Computed values

the gas-phase dissociative ionization e⁻ + Nb(NtBu)Br3 → Nb(NtBu)Br2 + Br⁺ + 2 e⁻ / PBE0-D3(BJ)//ωB97X-D3(BJ) (remark: not checked against measurements) / thermochemical reaction threshold ΔE(0 K) 15.68 eV
V_O near the orthorhombic Hf₀.₅Zr₀.₅O₂(100)/amorphous SiO₂ interface, 5.0 Å into the amorphous SiO2 from interface 1, total charge 0, reaction: Si-Si + H2O → Si-OH + H-Si / r²SCAN + transition-state theory with a kT/h prefactor (remark: one path at one site in one model; may include a change elsewhere in the stack; the start differs between HSE06 and r2SCAN; not checked against measurements) / log10 of the ZPE-corrected forward rate constant in s⁻¹ at 125 °C -2.2 / log10 of the ZPE-corrected forward rate constant in s⁻¹ at 400 °C 4.2